crystal; system; method; remark; surface energy per unit area (mean of both faces) [J m⁻²]; ΔE_tot w.r.t. the bulk P21/c phase [meV per cation]; energy of the parent bulk crystal relative to the bulk monoclinic (P21/c) phase [meV per cation]; magnitude of the vacuum-level offset between the two faces [eV]
a free-standing (010) film of 5 cation layers cut from antipolar orthorhombic (Pbca) HfO2; indexed on a 10.0 × 5.2 × 5.0 Å cell, bare; r2SCAN on r2SCAN+rVV10 geometries; not checked against measurements; 1.96; 658.2; 44.1; 0.00